Calculated properties

When orthorhombic MoSi₄Ti₃ [Pmmm, orthorhombic] is calculated with PBEsol, the maximum distance from Si to its first-shell neighbors is 2.866 Å.

When tetragonal Ge₂La₂Mg [P4/mbm, tetragonal] (-2% uniaxial strain along [110]) is calculated with PBEsol, the ⟨ε⊥⟩ is 0.409 %.

When hexagonal AsFe₆Sn [P6̄m2, hexagonal] (-1% biaxial strain in the (0001) plane) is calculated with CHGNet 0.3.0 (machine-learned potential), the strain energy is 1.011 meV per atom and the avg. in-plane stress (+ = tension) is -1.397 GPa.

When trigonal N₃NbTaTi [P3m1, trigonal] is calculated with r²SCAN, the theoretical Eg is 0.00 eV.

When monoclinic MoTaW₂ [P2/m, monoclinic] is calculated with AM05, the electronic DOS in a window of about ±0.2 eV centered on the Fermi energy is 0.369 states/eV per atom and the average Fermi velocity is 7.807 10⁵ m/s.

When cubic CuO₂Zn [F4̄3m, cubic] is calculated with PBE, the formation energy from the elements is -0.87 eV atom⁻¹.

We ran PBE on tetragonal CuS [P4₂/mmc, tetragonal] and found that its formation energy from the elements is -0.14 eV atom⁻¹. In experiments on CuS (covellite, P63/mmc), the formation enthalpy is -53.1 kJ/mol, or -0.275 eV/atom (298.15 K).

We ran PBE on a freestanding sheet of Ba₃O₄Sn (remark: doubtful) and found that its valence band maximum below the vacuum level is 3.07 eV.

When alpha-Si3N4 [P31c] is calculated with PBEsol (remark: doubtful), the hole eff. mass (directional harmonic avg.) is 1.373 m_0.

When trigonal S₂SeSn₂Te [P3m1, trigonal] (P3m1 order with 40% unlike pairs) is calculated with PBE+D3(BJ), the unit-cell edge length a is 3.801 Å, the unit cell dimension c is 11.99 Å, the crystallographic density Dx is 5.625 g/cm³ and the mean distance to the closest neighbouring atom is 2.695 Å.

We ran PBE on ScVAs2Cl2 [Pm] (remark: doubtful: it includes the strain energy of another functional's geometry) and found that its formation energy from the elements is -0.88 eV atom⁻¹.

When trigonal F₆FeLiTl₂ [P3̄m1, trigonal] is calculated with SevenNet-0 (machine-learned potential), the atomic volume is 16.3 Å3/atom.

We ran PBEsol on MgCd2Zn2Te5 [Imm2] (+2% biaxial strain in the (001) plane) and found that its atomic volume is 31.9 Å3/atom.

When hexagonal Co₆MoTi [P6̄m2, hexagonal] is calculated with SevenNet-l3i5 (machine-learned potential), the polycrystalline shear modulus in the Voigt-Reuss-Hill approximation is 59.20 GPa, the E_VRH is 162.4 GPa, the elastic stiffness constant C11 is 289.2 GPa, the elastic stiffness constant C12 is 192.6 GPa, the elastic stiffness constant C13 is 148.2 GPa and the elastic stiffness constant C33 is 349.5 GPa.

When orthorhombic AlBa₄Sn₃ [Pmm2, orthorhombic] is calculated with PBE, the electronic DOS in a window of about ±0.2 eV centered on the Fermi energy is 0.581 states/eV per atom.

We ran r²SCAN+D4 on matlockite-type BaClF [P4/nmm, tetragonal] (at 1.5 GPa) and found that its theoretical direct gap Eg,dir is 5.897 eV.